Calculated properties

| Crystal | Symmetry | Functional | Formation energy per atom [eV atom⁻¹] |
|---|---|---|---|
| Li3FeF6 | R-3 | PBE+U | -2.99 |
| HfPdSi | Pnma | GGA-PBEsol | -1.03 |